## (0001) slab in vacuum with 6 cation layers cleaved from bulk wurtzite ZnO (space group P6_3mc), 2×2 cell, with 4 × (Cl⁻ added on the positive face and H⁺ added on the negative face) per 36 Å² cell
r²SCAN+rVV10 results
remark: not checked against measurements; includes the effect of the field from its faces' net charge
excess energy per surface area (mean of both faces, relative to the crystal and free HCl at 0 K): 0.543 J/m²
energy relative to the bulk wurtzite (P63mc) phase and free HCl at 0 K: 102.2 meV per cation

## (0001) slab in vacuum with 6 cation layers cleaved from bulk wurtzite AlN (space group P6_3mc), 2×2 cell, with 1 × (F⁻ added on the positive face and H⁺ added on the negative face) per 33 Å² cell, faces named by its polarization as cut
r²SCAN on r²SCAN+rVV10 geometries results
remark: not checked against measurements; the film left that phase as it relaxed, and what it became depends on the search
excess energy per surface area (mean of both faces, relative to the crystal and free HF at 0 K): 1.625 J/m²
energy relative to the bulk wurtzite (P63mc) phase and free HF at 0 K: 281.6 meV per cation

## freestanding (001)-oriented tetragonal HfO2 (P42/nmc) thin film with a thickness of 6 cation layers, indexed on a 3.6 × 3.6 × 5.2 Å cell, with 1 × (O replaced by 2 F) on each face per 25 Å² cell
one-shot HSE06 on r²SCAN+rVV10 orbitals and geometries results
remark: not checked against measurements; the film left that phase as it relaxed, and what it became depends on the search
excess energy per surface area (mean of both faces, relative to the crystal and free HF and H2O at 0 K): -0.488 J/m²
energy relative to the bulk monoclinic (P21/c) phase and free HF and H2O at 0 K: 26.5 meV per cation